Simulation summary

Formula  Space group  Case  Functional  Result
Cu3Au-type Ni3Sn  -  -  DFT-PBEsol  density of states within about 0.2 eV of the Fermi level 0.693 states/eV per atom; mean Fermi velocity 1.484 10⁵ m/s; resistivity times mean free path, ρλ (mean over directions) 28.73 10⁻¹⁶ Ω m²
Au4Mg2S3Se5  P1  -  optPBE-vdW  computed band gap 0.5 eV
F6OsRb  R-3  lattice fixed to that of KOsF6  DFT-PBEsol  largest spin moment on one atom 1.584 μB
MgS3Sn2  P-3m1  -  TM  volume 22 Å³ per atom